Simulation summary

MgO in Fm-3m, -1.5% biaxial strain in the (001) plane | hybrid DFT (HSE06) | calculated band gap 6.60 eV; vs measured: unstrained MgO (magnesia, Fm-3m): band gap 7.8 eV